{"compound": "ordered HgS0.75Se0.125Te0.125", "space_group": "R3m, no. 160", "method": "HSE06", "computed band gap Eg [eV]": 0.00}
{"compound": "InGa2P3", "space_group": "I-4m2, no. 119", "system": "+2.4% biaxial strain in the (001) plane, other dimensions held", "method": "r²SCAN", "computed band gap Eg [eV]": 1.33}
{"compound": "diarsenic trioxide (As2O3)", "space_group": "P31c, no. 159", "system": "at 2.5 GPa", "measured": "As2O3 (monoclinic, P21/c) at ambient pressure: band gap 4.0 eV", "method": "HISS", "computed band gap Eg [eV]": 4.46}
{"compound": "TaNiP", "space_group": "P63/mmc, no. 194", "method": "LDA (VWN)", "computed band gap Eg [eV]": 0.00}
{"compound": "MoCo2", "space_group": "Cmcm, no. 63", "system": "at 5 GPa", "method": "mBEEF", "computed band gap Eg [eV]": 0.00}
{"compound": "trichloroborane (BCl3)", "space_group": "P63/m, no. 176", "system": "at 2 GPa", "method": "r²SCAN+D3(BJ)-ATM", "computed band gap Eg [eV]": 4.72}
{"compound": "Pt3Mg", "space_group": "Pm-3m", "method": "MS-B86bl", "computed band gap Eg [eV]": 0.00}
{"compound": "MgZnSnO4", "space_group": "Imma, no. 74", "method": "LDA", "computed band gap Eg [eV]": 2.13}
{"compound": "NiSnF6", "space_group": "R-3", "system": "-3% uniaxial strain along [0001], other dimensions held", "method": "PBEsol+DMFT", "computed band gap Eg [eV]": 6.06}
{"compound": "RbScTe2", "space_group": "P63/mmc, no. 194", "system": "+1.6% biaxial strain in the (0001) plane", "method": "DD-PBE0", "computed band gap Eg [eV]": 1.84}
{"compound": "CdPt2In", "space_group": "Pmm2, no. 25", "method": "PBEsol", "computed band gap Eg [eV]": 0.00}
{"compound": "Na2ClBr", "space_group": "P4/mmm", "method": "r²SCANh", "computed band gap Eg [eV]": 6.12}
{"compound": "MgNi", "space_group": "P4/mmm, no. 123", "method": "r²SCAN-L", "computed band gap Eg [eV]": 0.00}
{"compound": "BaPdO3", "space_group": "Pm-3m, no. 221", "method": "HSE06", "computed band gap Eg [eV]": 0.00}
{"compound": "LaMnSbO6", "space_group": "P312, no. 149", "system": "-3% biaxial strain in the (10-10) plane, other dimensions held", "method": "B3PW91", "computed band gap Eg [eV]": 4.44}
{"compound": "ScHfIr2", "space_group": "Cmmm, no. 65", "method": "mBEEF", "computed band gap Eg [eV]": 0.00}